First-principles data

PBE0 run on Ga₃ScO₆ in Pna2₁ finished: calculated least direct gap = 5.83 eV, calculated band gap with spin-orbit coupling = 5.80 eV, density = 5.35 g/cm³
r²SCAN run on Sr₇Si₂₁N₃₂ in Cm finished: volume = 12.1 Å³ per atom